Relaxed structures from a DFT study of interstitial Zn near the interface of amorphous Al2O3 on amorphous InGaZn4O7

They can include metastable forms and reference structures, such as a clean host or a free molecule. Learned potentials proposed many of the starting structures, and made any amorphous part.

A periodic cell (Al52Ga11In11O155Zn45, charge +2), relaxed in HSE06:
274
Lattice="11 0 0 0 11 0 0 0 25.5228" pbc="T T T"
Al 3.636 1.345 0.034
Zn 3.597 4.394 0.029
O 5.542 3.888 0.147
Zn 0.578 1.349 0.174
O 8.575 7.753 0.177
Al 10.712 4.592 0.326
Zn 2.282 6.953 0.318
Zn 10.541 7.903 0.398
Zn 5.113 8.637 0.361
Ga 6.664 0.5 0.492
In 7.584 5.826 0.634
O 7.02 9.729 0.574
O 3.221 8.828 0.761
Zn 8.632 2.316 1.394
O 3.016 5.614 1.421
O 6.039 7.197 1.423
O 3.984 1.852 1.697
O 10.445 1.57 1.817
O 7.782 4.01 2.045
O 6.889 1.365 2.1
O 10.883 4.486 2.109
O 0.873 7.608 2.096
In 7.755 8.452 2.111
In 5.74 3.2 2.234
Zn 4.477 6.532 2.369
Zn 1.373 5.712 2.55
O 8.722 6.621 2.603
Zn 2.375 8.887 2.58
Zn 10.682 10.911 2.764
Ga 3.078 0.961 3.043
O 9.531 9.367 2.974
O 1.685 10.686 3.028
Zn 0.342 2.811 3.148
O 4.887 4.875 3.29
Zn 10.468 7.669 3.499
In 8.934 4.828 3.642
O 3.799 7.911 3.629
O 6.96 9.558 3.661
Zn 6.308 0.637 3.838
O 2.182 2.431 3.805
O 4.397 10.999 3.88
O 5.542 2.538 4.334
O 1.941 5.462 4.446
Zn 5.287 8.939 4.447
In 3.443 3.868 4.583
Ga 8.647 9.993 4.613
O 10.212 3.425 4.679
O 10.281 0.156 4.788
Zn 5.775 5.688 4.818
O 0.934 8.405 4.86
Zn 1.084 10.367 5.019
O 9.935 6.347 5.1
Zn 2.603 7.3 5.067
O 7.584 4.998 5.304
O 7.668 0.42 5.352
O 6.34 7.331 5.588
In 0.371 4.848 5.749
Zn 4.228 0.393 5.767
Zn 9.403 1.511 5.947
Ga 8.129 6.867 5.93
O 8.9 8.655 5.883
In 6.423 3.181 6.141
O 4.608 4.645 6.067
O 2.357 0.172 6.237
O 5.091 9.669 6.258
In 10.775 7.992 6.564
O 1.735 3.57 6.71
O 3.207 7.672 6.876
Zn 6.636 10.762 6.884
O 5.353 1.421 7.02
Zn 1.463 1.645 7.013
O 8.181 2.471 7.143
Zn 5.212 7.962 7.169
O 0.499 6.18 7.454
Zn 2.725 9.559 7.485
O 10.665 1.411 7.631
O 0.767 9.295 7.748
O 8.563 6.868 7.83
Zn 4.585 5.045 7.967
O 6.152 3.946 8.154
Zn 2.239 6.797 8.289
Zn 9.676 2.852 8.542
Zn 4.179 1.218 8.552
Ga 1.9 3.825 8.551
Zn 7.235 5.495 8.622
O 5.594 6.687 8.611
O 6.907 9.882 8.554
Zn 6.955 2.282 8.747
Zn 0.029 10.792 8.679
O 2.513 2.125 8.932
O 3.771 10.337 8.936
Zn 10.186 5.742 8.96
O 3.059 5.098 9.157
In 8.237 8.482 9.191
O 0.303 3.999 9.414
O 8.707 4.494 9.356
O 9.492 10.069 9.78
O 5.646 1.403 9.947
O 2.495 7.653 9.966
Zn 5.651 10.333 9.976
O 8.523 2.022 10.071
O 10.446 7.101 10.332
O 1.149 10.964 10.312
Zn 5.248 7.143 10.442
In 2.869 9.607 10.737
Ga 8.516 0.338 10.761
O 7.378 7.49 10.831
In 2.134 1.678 11
Ga 8.38 3.669 11.08
Ga 1.112 7.252 11.081
O 4.863 8.91 11.107
O 6.567 3.892 11.345
Zn 3.413 5.063 11.348
Ga 5.385 2.454 11.419
Zn 0.331 4.39 11.364
Zn 10.798 9.97 11.407
O 3.686 3.155 11.56
O 7.156 10.453 11.586
Zn 9.031 7.011 11.803
O 3.47 0.311 11.868
O 9.532 4.923 11.855
O 1.239 8.811 12.04
O 1.635 5.734 12.084
O 9.693 0.422 12.233
O 0.696 2.656 12.154
O 4.882 6.112 12.165
Zn 6.433 8.707 12.228
Zn 6.562 5.281 12.735
O 9.517 8.714 12.727
O 8.432 2.649 12.9
O 5.621 1.647 13.178
Ga 10.171 2.043 13.153
Zn 8.434 10.199 13.221
Al 4.105 0.539 13.465
O 8.016 6.291 13.619
Zn 0.15 8.582 13.715
Zn 9.63 5.256 13.808
O 2.867 7.498 13.941
Al 1.857 6.027 14.024
Ga 7.106 2.454 14.145
Zn 4.316 3.256 14.087
Zn 4.665 6.84 14.077
O 6.211 8.203 14.148
Zn 1.571 2.654 14.155
O 2.724 4.441 14.207
O 0.134 6.665 14.226
O 6.2 4.105 14.341
O 0.182 1.222 14.391
O 3.201 1.671 14.356
O 10.528 3.723 14.403
O 4.225 10.002 14.38
O 7.252 10.559 14.658
Al 2.856 8.942 14.947
O 1.264 9.674 14.872
Al 7.611 7.342 15.008
Al 5.773 9.762 15.279
Al 0.356 0.026 15.582
O 7.78 1.877 15.78
O 4.357 5.788 15.84
O 1.738 5.962 15.95
O 9.085 7.817 15.878
O 9.696 10.43 15.957
Al 8.095 0.179 16.059
Al 10.773 3.787 16.125
Al 2.91 4.467 16.104
Al 5.928 4.769 16.077
Al 0.123 6.734 16.056
O 1.502 3.246 16.236
O 4.622 3.317 16.179
O 6.791 6.389 16.207
O 5.378 0.182 16.556
O 10.095 5.413 16.593
O 3.202 8.375 16.581
O 6.404 8.905 16.695
O 7.424 4.171 16.975
Al 9.753 8.985 16.996
O 0.878 0.566 17.082
Al 4.866 1.812 17.111
O 0.353 8.207 17.061
O 9.851 2.885 17.248
Al 3.537 6.543 17.388
Al 1.64 2.004 17.528
Al 7.979 2.55 17.548
Al 8.587 5.345 17.584
O 7.74 0.012 17.779
Al 6.449 7.462 17.798
Al 1.933 8.655 17.846
O 3.309 1.535 17.915
O 3.106 4.785 17.855
Al 6.089 10.255 18.008
O 6.188 2.361 18.204
O 5.063 6.505 18.369
O 7.807 6.601 18.554
O 2.455 7.203 18.623
O 9.5 9.444 18.68
O 2.246 10.053 18.818
O 1.127 2.986 18.888
O 8.809 1.909 19.098
Al 10.226 3.074 19.111
O 9.192 4.575 19.121
O 5.949 8.802 19.057
Al 3.354 0.355 19.248
O 5.112 0.144 19.331
Al 8.965 0.151 19.275
Al 2.546 4.228 19.431
Al 5.758 3.114 19.726
O 6.48 4.706 20.047
O 3.957 3.14 20.059
O 1.175 5.298 20.057
Al 5.22 5.944 20.057
O 0.755 8.422 20.114
Al 10.026 8.516 20.073
Al 8.201 5.632 20.17
O 10.69 0.259 20.257
Al 2.058 6.966 20.333
Al 1.202 10.156 20.413
O 9.338 7.014 20.463
O 3.596 5.601 20.605
Al 5.049 8.657 20.578
O 7.765 10.807 20.567
O 2.459 0.439 20.774
Al 6.123 0.368 20.897
O 10.586 3.019 20.93
O 3.321 8.349 20.969
O 5.893 2.09 21.145
O 5.875 7.169 21.169
Al 0.627 4.349 21.411
O 9.548 9.199 21.65
Al 10.771 1.423 21.676
O 5.307 9.995 21.662
Al 4.223 2.663 21.829
O 2.248 3.747 22.039
O 8.403 5.553 22.026
O 1.86 6.637 22.126
Al 9.047 7.301 22.192
Al 8.423 10.489 22.233
O 0.968 10.085 22.343
O 9.255 1.13 22.521
Al 3.317 5.349 22.498
Al 2.369 0.33 22.57
Al 2.995 8.081 22.739
O 3.968 1.165 22.757
O 4.737 4.101 22.798
O 1.089 1.623 22.934
O 10.828 4.805 22.943
O 6.849 0.341 22.972
O 7.651 7.94 23.002
O 4.234 6.844 23.142
Al 5.995 7.226 23.073
Al 8.994 4.581 23.331
O 10.459 7.494 23.265
O 7.585 3.389 23.388
Al 10.635 9.315 23.359
Al 5.079 10.575 23.384
Al 7.917 1.669 23.538
O 3.272 9.859 23.479
Al 0.842 6.356 23.636
Al 1.671 3.273 23.77
O 8.977 9.948 23.894
Al 6.066 4.221 23.979
O 2.309 5.099 24.075
O 5.777 8.875 24.083
O 6.547 5.886 24.203
O 1.955 7.877 24.199
Al 7.716 8.888 24.551
O 3.032 2.738 24.768
Al 2.136 9.575 24.995
O 5.066 0.415 25.075
O 0.413 3.173 25.088
O 9.102 4.753 25.111
O 0.316 9.541 25.068
O 8.027 1.479 25.261
O 0.375 6.156 25.408
O 2.193 0.317 25.516

A periodic cell (Al52Ga11In11O155Zn45, charge +2), relaxed in HSE06:
274
Lattice="11 0 0 0 11 0 0 0 25.5228" pbc="T T T"
O 2.187 0.304 0
Al 3.628 1.333 0.027
Zn 3.584 4.366 0.041
Zn 0.566 1.333 0.162
O 5.527 3.875 0.153
O 8.571 7.755 0.187
Al 10.695 4.588 0.321
Zn 2.314 6.91 0.266
Zn 10.542 7.903 0.408
Zn 5.106 8.642 0.363
Ga 6.659 0.496 0.485
In 7.577 5.834 0.639
O 7.01 9.726 0.577
O 3.212 8.809 0.753
Zn 8.632 2.314 1.385
O 3.011 5.604 1.424
O 6.035 7.203 1.429
O 3.978 1.856 1.687
O 10.444 1.568 1.817
O 7.781 4.006 2.043
O 6.889 1.363 2.094
O 10.869 4.486 2.109
O 0.852 7.612 2.103
In 7.753 8.46 2.118
In 5.742 3.193 2.229
Zn 4.473 6.529 2.363
Zn 1.359 5.723 2.533
O 8.705 6.625 2.616
Zn 2.361 8.878 2.562
Zn 10.682 10.912 2.766
Ga 3.076 0.961 3.027
O 9.53 9.373 2.99
O 1.686 10.685 3.024
Zn 0.346 2.809 3.143
O 4.895 4.871 3.281
Zn 10.466 7.676 3.505
In 8.946 4.822 3.628
O 3.798 7.916 3.614
O 6.967 9.581 3.665
Zn 6.328 0.639 3.834
O 2.188 2.43 3.805
O 4.403 0.003 3.859
O 5.554 2.528 4.336
O 1.945 5.469 4.433
Zn 5.267 8.976 4.408
In 3.447 3.878 4.572
Ga 8.657 10.005 4.628
O 10.225 3.43 4.681
O 10.295 0.167 4.796
Zn 5.803 5.691 4.795
O 0.953 8.418 4.862
Zn 1.104 10.378 5.012
O 9.949 6.363 5.089
Zn 2.614 7.302 5.055
O 7.603 4.99 5.299
O 7.675 0.427 5.372
O 6.383 7.345 5.537
Zn 4.245 0.442 5.736
In 0.384 4.855 5.74
Ga 8.164 6.874 5.899
O 8.925 8.679 5.91
Zn 9.418 1.521 5.955
O 4.629 4.652 6.044
In 6.444 3.181 6.135
O 2.384 0.175 6.237
O 5.073 9.69 6.233
In 10.81 8.005 6.566
O 1.756 3.575 6.694
O 3.241 7.668 6.86
Zn 6.62 10.771 6.894
O 5.357 1.43 7.02
Zn 1.483 1.653 6.992
Zn 5.256 7.977 7.107
O 8.203 2.484 7.155
O 0.528 6.186 7.442
Zn 2.803 9.564 7.456
O 10.691 1.424 7.629
O 8.62 6.862 7.794
O 0.829 9.289 7.761
Zn 4.611 5.062 7.933
O 6.173 3.96 8.141
Zn 2.261 6.817 8.277
Ga 1.923 3.816 8.536
O 5.656 6.699 8.518
O 6.864 9.837 8.547
Zn 4.204 1.218 8.566
Zn 9.707 2.866 8.555
Zn 7.287 5.492 8.571
Zn 0.081 10.805 8.658
Zn 6.982 2.312 8.76
O 2.528 2.113 8.924
Zn 10.229 5.738 8.958
O 3.857 10.305 8.962
O 3.08 5.103 9.115
In 8.308 8.518 9.083
O 0.338 4.005 9.418
O 8.733 4.517 9.37
O 9.52 10.103 9.743
O 5.669 1.426 9.942
O 2.545 7.66 9.964
Zn 5.686 10.359 10.043
O 8.559 2.059 10.077
O 10.504 7.104 10.317
Zn 5.376 7.184 10.319
O 1.174 10.971 10.307
O 7.476 7.513 10.726
In 2.872 9.62 10.706
Ga 8.574 0.377 10.756
In 2.15 1.688 11.014
Ga 8.385 3.697 11.106
Ga 1.162 7.241 11.084
Zn 3.426 5.049 11.231
O 4.891 8.825 11.305
Ga 5.401 2.465 11.428
O 6.576 3.903 11.369
Zn 0.371 4.399 11.385
Zn 10.815 9.961 11.387
O 3.692 3.152 11.521
O 7.169 10.533 11.527
O 3.518 0.296 11.824
Zn 9.084 6.971 11.765
O 9.569 4.931 11.867
O 4.91 6.116 11.928
O 1.261 8.813 12.028
O 1.696 5.735 12.076
Zn 6.796 8.743 12.125
O 9.733 0.431 12.231
O 0.699 2.657 12.156
O 9.51 8.73 12.688
Zn 6.465 5.298 12.789
O 8.425 2.639 12.904
Zn 4.549 7.687 13.046
O 5.617 1.644 13.176
Ga 10.176 2.08 13.175
Zn 8.543 10.266 13.307
Al 4.114 0.524 13.44
O 7.991 6.295 13.583
Zn 0.161 8.566 13.701
Zn 9.623 5.287 13.831
O 2.898 7.529 13.941
O 6.295 8.317 14.017
Zn 4.294 3.236 14.12
Al 1.944 6.022 14.073
Ga 7.095 2.466 14.159
Zn 1.565 2.66 14.187
O 2.708 4.404 14.237
O 0.177 6.663 14.218
O 3.169 1.634 14.301
O 6.168 4.102 14.348
O 0.168 1.226 14.405
O 10.5 3.727 14.409
O 4.227 9.97 14.351
O 7.269 10.638 14.646
O 1.26 9.67 14.873
Al 7.554 7.351 14.97
Al 2.854 8.935 15.012
Al 5.805 9.779 15.231
Al 0.354 0.022 15.589
O 7.777 1.91 15.8
O 9.034 7.841 15.83
O 9.684 10.435 15.943
O 4.293 5.697 16.002
O 1.741 5.957 15.971
Al 8.098 0.215 16.076
Al 10.759 3.793 16.134
Al 5.863 4.804 16.07
Al 0.139 6.724 16.054
O 4.587 3.249 16.166
Al 2.93 4.437 16.162
O 6.744 6.411 16.181
O 1.478 3.239 16.262
O 5.365 0.179 16.53
O 10.07 5.429 16.575
O 3.17 8.39 16.631
O 6.376 8.9 16.655
O 7.375 4.197 16.977
Al 9.715 8.973 16.974
O 0.853 0.565 17.095
Al 4.845 1.788 17.125
O 0.317 8.198 17.057
O 9.825 2.912 17.259
Al 3.513 6.481 17.439
Al 1.613 2.001 17.556
Al 7.95 2.589 17.556
Al 8.561 5.354 17.573
Al 6.407 7.45 17.772
O 7.719 10.992 17.777
O 3.283 1.518 17.93
O 3.048 4.722 17.934
Al 1.895 8.631 17.873
Al 6.066 10.238 17.975
O 6.167 2.358 18.213
O 5.03 6.525 18.427
O 7.778 6.606 18.539
O 2.404 7.169 18.636
O 9.486 9.441 18.667
O 2.209 10.04 18.834
O 1.086 2.948 18.934
O 5.94 8.803 19.038
O 8.784 1.901 19.089
Al 10.194 3.073 19.124
O 9.155 4.574 19.116
O 5.089 0.134 19.31
Al 8.945 0.144 19.267
Al 3.327 0.335 19.252
Al 2.506 4.188 19.501
Al 5.734 3.105 19.734
O 3.938 3.106 20.104
O 6.452 4.697 20.061
O 1.13 5.286 20.081
Al 5.189 5.932 20.086
O 0.727 8.412 20.122
Al 9.998 8.512 20.064
Al 8.166 5.635 20.162
O 10.668 0.255 20.265
Al 2.02 6.946 20.344
Al 1.175 10.147 20.422
O 9.306 7.013 20.457
O 3.568 5.574 20.636
Al 5.035 8.643 20.561
O 7.753 10.798 20.565
O 2.444 0.422 20.784
Al 6.106 0.346 20.86
O 10.529 3.022 20.954
O 3.308 8.329 20.965
O 5.898 2.067 21.147
O 5.858 7.165 21.181
Al 0.571 4.352 21.432
O 9.525 9.19 21.648
O 5.293 9.986 21.647
Al 10.747 1.42 21.678
Al 4.25 2.63 21.849
O 8.377 5.553 22.023
O 2.19 3.759 22.051
O 1.835 6.633 22.137
Al 9.026 7.3 22.187
Al 8.404 10.482 22.234
O 0.951 10.071 22.349
O 9.235 1.121 22.524
Al 3.288 5.335 22.51
Al 2.353 0.316 22.575
Al 2.978 8.071 22.734
O 3.958 1.146 22.772
O 4.714 4.08 22.814
O 1.07 1.609 22.94
O 6.836 0.322 22.988
O 10.79 4.816 22.965
O 7.636 7.931 23.012
Al 5.976 7.222 23.079
O 4.213 6.832 23.154
Al 8.959 4.586 23.336
O 10.433 7.493 23.27
O 7.561 3.384 23.393
Al 10.618 9.309 23.363
Al 5.072 10.563 23.376
Al 7.898 1.663 23.534
O 3.259 9.846 23.478
Al 0.81 6.356 23.639
Al 1.65 3.262 23.771
O 8.966 9.941 23.896
Al 6.048 4.217 23.989
O 2.293 5.096 24.094
O 5.762 8.869 24.083
O 6.531 5.881 24.213
O 1.931 7.875 24.196
Al 7.708 8.882 24.554
O 3.011 2.724 24.766
Al 2.124 9.564 24.994
O 5.057 0.401 25.078
O 0.394 3.164 25.09
O 9.081 4.75 25.117
O 0.303 9.543 25.073
O 8.022 1.477 25.258
O 0.364 6.153 25.417

A periodic cell (Al52Ga11In11O155Zn45, charge +1, net moment 1 μB), relaxed in HSE06:
274
Lattice="11 0 0 0 11 0 0 0 25.5228" pbc="T T T"
Al 3.628 1.344 0.025
Zn 3.584 4.396 0.032
O 5.526 3.879 0.14
Zn 0.571 1.351 0.181
O 8.57 7.755 0.166
Al 10.702 4.587 0.326
Zn 2.245 6.973 0.354
Zn 10.526 7.899 0.416
Zn 5.103 8.628 0.362
Ga 6.65 0.493 0.493
O 7.012 9.724 0.569
In 7.584 5.82 0.653
O 3.211 8.839 0.759
Zn 8.62 2.298 1.403
O 3.005 5.614 1.417
O 6.021 7.198 1.416
O 3.973 1.839 1.688
O 10.435 1.553 1.806
O 7.767 3.987 2.039
O 6.875 1.355 2.096
O 10.878 4.471 2.106
O 0.876 7.598 2.091
In 7.749 8.444 2.114
In 5.724 3.193 2.243
Zn 4.47 6.522 2.378
Zn 1.371 5.689 2.566
O 8.68 6.584 2.555
Zn 2.383 8.885 2.594
Zn 10.685 10.895 2.76
Ga 3.08 0.958 3.05
O 9.537 9.343 2.969
O 1.687 10.68 3.015
Zn 0.332 2.792 3.155
O 4.87 4.864 3.293
Zn 10.491 7.669 3.52
In 8.924 4.814 3.637
O 3.8 7.909 3.633
O 6.969 9.562 3.658
Zn 6.313 0.638 3.845
O 2.174 2.42 3.806
O 4.4 10.987 3.876
O 5.535 2.528 4.339
Zn 5.293 8.941 4.449
O 1.933 5.459 4.455
In 3.428 3.859 4.622
Ga 8.657 9.997 4.615
O 10.194 3.39 4.686
O 10.289 0.153 4.774
Zn 5.776 5.684 4.808
O 0.943 8.412 4.867
Zn 1.093 10.375 5.017
O 9.926 6.351 5.061
Zn 2.601 7.289 5.074
O 7.682 0.433 5.341
O 7.581 4.991 5.301
O 6.346 7.334 5.566
Zn 4.247 0.399 5.766
In 0.356 4.838 5.759
Zn 9.422 1.558 5.906
Ga 8.136 6.869 5.92
O 8.904 8.665 5.893
In 6.43 3.188 6.143
O 4.623 4.654 6.077
O 2.374 0.174 6.231
O 5.121 9.677 6.267
In 10.783 8.011 6.58
O 1.778 3.576 6.702
O 3.218 7.678 6.878
Zn 6.662 10.781 6.886
O 5.365 1.428 7.024
Zn 1.475 1.656 6.992
O 8.187 2.47 7.143
Zn 5.215 7.948 7.146
O 0.507 6.193 7.454
Zn 2.743 9.568 7.481
O 10.682 1.42 7.619
O 8.562 6.863 7.821
O 0.792 9.304 7.765
Zn 4.596 5.049 7.975
O 6.158 3.944 8.172
Zn 2.245 6.807 8.294
Zn 4.186 1.229 8.549
Zn 9.683 2.863 8.522
Ga 1.914 3.832 8.549
Zn 7.246 5.494 8.612
O 5.603 6.699 8.61
O 6.96 9.963 8.585
Zn 6.963 2.269 8.741
Zn 0.042 10.808 8.675
O 3.786 10.346 8.939
O 2.535 2.143 8.959
Zn 10.197 5.747 8.95
O 3.074 5.101 9.18
In 8.244 8.492 9.168
O 0.32 4.003 9.419
O 8.72 4.5 9.359
O 9.518 10.064 9.79
O 5.646 1.412 9.956
O 2.52 7.654 9.979
Zn 5.656 10.345 9.976
O 8.535 2.023 10.071
O 10.466 7.093 10.34
O 1.162 10.975 10.319
Zn 5.25 7.159 10.436
Ga 8.523 0.332 10.746
In 2.875 9.62 10.733
O 7.386 7.509 10.829
In 2.143 1.693 11.009
Ga 8.393 3.672 11.072
Ga 1.129 7.253 11.085
O 4.871 8.925 11.113
Zn 3.424 5.077 11.316
Ga 5.402 2.459 11.425
O 6.583 3.894 11.354
Zn 0.343 4.4 11.361
Zn 10.81 9.973 11.402
O 3.711 3.173 11.631
O 7.165 10.47 11.604
Zn 9.04 7.02 11.788
O 3.47 0.32 11.881
O 9.541 4.926 11.86
O 1.245 8.814 12.046
O 1.648 5.741 12.1
O 9.703 0.424 12.23
O 0.705 2.666 12.17
O 4.89 6.121 12.165
Zn 6.45 8.715 12.221
Zn 6.572 5.29 12.727
O 9.517 8.711 12.745
O 8.438 2.652 12.911
Ga 10.174 2.042 13.148
O 5.629 1.644 13.188
Zn 8.44 10.21 13.217
Al 4.108 0.549 13.474
O 8.021 6.294 13.624
Zn 0.154 8.581 13.716
Zn 9.639 5.266 13.805
Zn 4.303 3.275 14.025
Al 1.869 6.033 14.027
O 2.873 7.506 13.95
Ga 7.106 2.46 14.147
Zn 4.671 6.847 14.064
O 6.213 8.209 14.149
Zn 1.57 2.658 14.157
O 2.715 4.445 14.223
O 6.196 4.109 14.336
O 0.15 6.667 14.252
O 0.175 1.233 14.405
O 3.205 1.681 14.37
O 10.531 3.735 14.412
O 4.225 10.009 14.385
O 7.258 10.556 14.666
Al 2.857 8.952 14.95
O 1.265 9.681 14.876
Al 7.61 7.346 15.005
Al 5.775 9.764 15.275
Al 0.356 0.031 15.586
O 7.777 1.879 15.787
O 4.363 5.792 15.838
O 9.067 7.827 15.891
O 1.772 5.98 15.979
O 9.698 10.438 15.967
Al 8.095 0.181 16.063
Al 10.773 3.791 16.13
Al 2.93 4.452 16.107
Al 5.925 4.771 16.066
Al 0.151 6.73 16.076
O 1.501 3.251 16.245
O 4.617 3.322 16.171
O 6.794 6.391 16.209
O 5.375 0.188 16.555
O 10.107 5.422 16.611
O 3.199 8.388 16.586
O 6.382 8.906 16.699
O 7.424 4.175 16.968
Al 9.75 8.987 16.997
O 0.88 0.568 17.088
Al 4.86 1.818 17.099
O 0.351 8.213 17.067
O 9.85 2.888 17.25
Al 3.514 6.54 17.373
Al 1.638 2.009 17.532
Al 7.975 2.557 17.545
Al 8.58 5.357 17.578
O 7.735 0.004 17.781
Al 6.435 7.463 17.795
Al 1.933 8.662 17.849
O 3.307 1.538 17.916
O 3.112 4.775 17.861
Al 6.079 10.256 18.007
O 6.182 2.365 18.198
O 5.046 6.513 18.364
O 7.793 6.603 18.557
O 2.443 7.202 18.619
O 9.498 9.445 18.682
O 2.245 10.057 18.824
O 1.121 2.985 18.894
O 8.801 1.908 19.093
Al 10.218 3.077 19.109
O 9.179 4.576 19.117
O 5.945 8.804 19.059
O 5.108 0.147 19.335
Al 8.958 0.15 19.273
Al 3.351 0.362 19.252
Al 2.543 4.229 19.438
Al 5.75 3.11 19.722
O 6.468 4.704 20.039
Al 5.209 5.944 20.047
O 3.95 3.131 20.061
O 1.164 5.3 20.053
O 0.751 8.425 20.116
Al 10.023 8.515 20.073
Al 8.189 5.633 20.167
O 10.684 0.263 20.256
Al 2.051 6.966 20.331
Al 1.195 10.16 20.417
O 9.335 7.012 20.459
O 3.587 5.594 20.599
Al 5.044 8.652 20.577
O 7.761 10.807 20.565
O 2.453 0.439 20.777
Al 6.12 0.365 20.904
O 10.573 3.022 20.927
O 3.317 8.342 20.967
O 5.891 2.089 21.142
O 5.869 7.162 21.163
Al 0.616 4.353 21.408
O 9.542 9.198 21.646
Al 10.762 1.427 21.674
O 5.3 9.99 21.659
Al 4.222 2.659 21.83
O 2.237 3.748 22.029
O 8.392 5.554 22.021
O 1.854 6.636 22.123
Al 9.041 7.3 22.189
Al 8.418 10.487 22.231
O 0.958 10.087 22.344
O 9.247 1.131 22.518
Al 3.309 5.343 22.496
Al 2.36 0.33 22.576
Al 2.991 8.073 22.74
O 3.963 1.161 22.753
O 4.731 4.098 22.792
O 1.082 1.628 22.924
O 10.815 4.808 22.937
O 6.841 0.339 22.961
O 7.644 7.943 22.994
O 4.23 6.835 23.134
Al 5.992 7.219 23.073
Al 8.98 4.583 23.332
O 10.456 7.492 23.256
O 7.575 3.387 23.382
Al 10.629 9.31 23.363
Al 5.07 10.564 23.383
Al 7.907 1.668 23.537
O 3.265 9.85 23.47
Al 0.838 6.354 23.64
Al 1.664 3.274 23.766
O 8.97 9.947 23.89
Al 6.056 4.221 23.983
O 2.297 5.093 24.066
O 5.767 8.869 24.078
O 6.547 5.883 24.2
O 1.954 7.867 24.201
Al 7.71 8.885 24.551
O 3.028 2.739 24.758
Al 2.128 9.571 24.99
O 5.056 0.408 25.066
O 0.406 3.172 25.08
O 9.094 4.749 25.106
O 0.309 9.529 25.067
O 8.012 1.472 25.256
O 0.361 6.152 25.404
O 2.182 0.321 25.476
